[r²SCAN] SrHf(PO4)2 (C2/m): enthalpy of formation = -3.08 eV per atom
[r²SCAN] Ag16Ta15WO48 (R-3): volume = 12.1 Å3/atom